Computed values

According to DFT-r2SCAN, orthorhombic TiNbO₄ (No. 65) has a ρ of 5.08 g/cm^3, a decomposition energy (negative if stable) of 20 meV/atom, a cohesive energy of 6.79 eV atom⁻¹ and a total DOS at the Fermi energy of 0.36 per eV per atom.
According to DFT-PBEsol, tetragonal Y₂BC₂ (No. 139) has a ρ of 5.03 g/cm^3, a decomposition energy (negative if stable) of -19 meV/atom and a total DOS at the Fermi energy of 0.49 per eV per atom.
According to DFT-r2SCAN, β-MnNi has a ρ of 7.57 g/cm^3, a decomposition energy (negative if stable) of -65 meV/atom, a cohesive energy of 4.22 eV atom⁻¹ and a total DOS at the Fermi energy of 0.49 per eV per atom.
According to DFT-r2SCAN, monoclinic ZnNi₄O₅ (No. 12) has a ρ of 6.89 g/cm^3, a decomposition energy (negative if stable) of 29 meV/atom and a cohesive energy of 4.66 eV atom⁻¹.